1. ordered Ga0.8Al0.2As0.8Sb0.2(0 1 0) surface in Cm, monoclinic, 8.1 Å thick film: PBEsol conduction band minimum below the vacuum level 4.08 eV
2. Hf2ZrTiN4Br4 in Fmm2, sheet, 1 layer: HSEsol calculated bandgap 2.52 eV
3. SeTeW in Pnma, orthorhombic, 2D slab, 2 ML: r²SCAN+D3(BJ) ionization potential 4.92 eV
4. Ba3HfO9Zr2 in P2/m, monoclinic, neutral Hf antisite on the Zr site (HfZr), 30-site supercell: PBEsol calculated maximum gap around the Fermi energy 3.263 eV, calculated energy gap between occupied and unoccupied states 3.263 eV
5. Ti4GaAlC2 in P-6m2: PW91 electronic density of states near the Fermi level (within about 0.4 eV) 0.391 states/eV per atom
6. SrMgO2 in Pnma: RPBE (remark: doubtful: it includes the strain energy of another functional's geometry) E_f -2.46 eV atom⁻¹
7. rhombohedral Bi2Se3 in R-3m, rhombohedral, 2D slab, 3 ML: PBE+D3(BJ) ionization potential 5.50 eV
8. PbS2Sn(10-10) surface in R-3m, rhombohedral, 4.8 Å thick film: LAK (remark: doubtful: it includes the strain energy of another functional's geometry) surface energy per unit area 0.13 J/m2